Calculated properties

At the DFT-HSE06 level, a Mg_Na center in heidornite (Na2Ca3B5O8(SO4)2(OH)2Cl) shows a (+/0) defect level above the top of the valence band of 6.42 eV, a (+/0) defect level below the bottom of the conduction band of 1.09 eV, a (0/−) defect level above the top of the valence band of 6.61 eV and a (0/−) defect level below the bottom of the conduction band of 0.90 eV.

At the DFT-r2SCAN level, a random alloy of ZrO1.25S0.75 [P21/c] (remark: The cell didn't keep the structure that is given, since its atoms moved up to 1.4 Å from their sites, so its values are those of a distorted form) shows an enthalpy of mixing of 177.1 meV per atom, an interaction parameter Ω of 1.134 eV per shared site, a crystallographic density Dx of 4.75 g/cm3 and a deviation from Vegard's law, (V − V_Vegard)/V_Vegard of 6.9 %.

According to DFT-HSE06, the (0 0 1) facet of KP (potassium monophosphide) [P2_12_12_1] (K termination above P, from the bulk band edges) (remark: The ionisation energy lies outside the usual range, so it may be wrong) has an E_vac − E_CBM of 0.00 eV.

At the DFT-HSE06 level, a v_S center in LaSbS2Br2 [P2_1/c] (reduced coordinates (0.16, 0.07, 0.81), position 4e) shows a (2+/+) defect level above the top of the valence band of 1.23 eV, a (2+/+) defect level below the bottom of the conduction band of 1.76 eV, a (+/0) defect level above the top of the valence band of 1.36 eV and a (+/0) defect level below the bottom of the conduction band of 1.63 eV.

According to r2SCAN with HSE06 band edges, a Si_N center in 3R beta-cuprous thiocyanate has a ZPL position for electron capture by a center of charge 0 of 2.01 eV, a relaxation energy for electron capture in charge state 0 of 0.41 eV, a ⟨ħω⟩ (e⁻ capture, initial q = 0) of 70 meV, a S (Huang–Rhys, lower bound) for e⁻ capture at q = 0 of 5.8, a classical barrier for electron capture by multiphonon emission at a center of charge 0 of 1.58 eV and a PL band maximum ħω_max for radiative capture of a CBM electron in charge state 0 of 1.60 eV.

At the DFT-HSE06 level, N on Se's site in ZnBe3Se4 [P-43m] shows a (0/−) defect level above the top of the valence band of 0.19 eV and a (0/−) defect level below the bottom of the conduction band of 3.37 eV.

According to DFT-r2SCAN, a Heusler ScPd2In(1 0 0) slab (half a layer of Pd termination above ScIn) has a surface energy per unit area of 1.59 J/m2.

According to r2SCAN+U, a CsFe3(SeO3)2F6(11-22) slab [P-3m1] (O termination above half a layer of F, O, half a layer of Se, Fe, half a layer of F, F, O, O, CsFe and O) has a μ_loc (topmost Fe atoms) of 3.74 μB.

According to DFT-HSE06, a chalcopyrite-type CuPN2(1 0 2) slab (N termination above Cu2P2N2, from the bulk band edges) has an E_vac − E_CBM of 2.68 eV.

According to DFT-r2SCAN, a ζ-Fe2N-type tungsten hemicarbide(1 1 1) slab (W termination above W, W and 2 C) has a workfunction of 4.17 eV. Measurements on W2C (phase not stated) find a work function of 4.58 eV (Richardson constant 190 A/cm2K2).

At the r2SCAN with HSE06 band edges level, a v_Ga center in GaAlO3 [R32] shows a luminescence band width at room temperature for capture of an electron by the defect with charge -2 of 0.78 eV.

According to DFT-HSE06, a Ba2CaSnS4(1 1 1) slab [P2/m] (Ba2CaSnS4 termination above Ba2CaSnS4, from the bulk band edges) has an E_vac − E_VBM of 3.95 eV.

At the DFT-HSE06 level, a H_i center in Li3SmSb2 [P-3m1] (remark: 4f levels left out) shows a (0/−) defect level above the top of the valence band of 0.00 eV and a (0/−) defect level below the bottom of the conduction band of 0.07 eV.

According to DFT-r2SCAN, a self-trapped electron polaron in Hf3SnO8 [P2] has a self-trapping energy of 0.54 eV, a trap level below the conduction band edge of 1.91 eV, a lattice distortion energy of 1.37 eV and a hopping barrier of 0.40 eV.

According to r2SCAN with HSE06 band edges, a La_i center in La(CN2)Cl [P2_1/m] has a number of unpaired electrons (q = +3) of 0.00, a number of unpaired electrons (q = +2) of 1, a number of unpaired electrons (q = +1) of 0.00 and a number of unpaired electrons (q = 0) of 1.

According to r2SCAN with HSE06 band edges, a Si_Ga center in Ca6GaN5 [P6_3/mcm] (defect formation energy minimized over growth conditions) has a formation energy with the Fermi level at midgap of -0.45 eV.